TaRhNi4 (space group F-43m) / DFT-LDA (remark: doubtful: it includes the strain energy of another functional's geometry) / formation enthalpy -0.32 eV/atom